At the r2SCAN+rVV10 level, the reaction Si-CH3 + HCl → Si-Cl + CH4 of one molecule with one Si-CH3 bond in a-SiCN:H with 39 at.% H (modeled as Si<sub>36</sub>N<sub>22</sub>C<sub>28</sub>H<sub>54</sub>) (at one 1.87 Å bond picked for a low transition state and for a low product, with the attacked Si bonded to 2 N and 2 C, and the leaving C to 3 H and 1 Si at angles of 110°, 111° and 113° to the bond, with the molecule beside it, before it reacts) (remark: the glass is a bond-switching model) shows an attacked-Si Bader charge of 2.94 e, a net Bader charge on the departing C of -0.77 e, a Bader charge on the Cl atom of the molecule of -0.36 e and a Bader effective charge of the H atom that undergoes transfer of 0.33 e.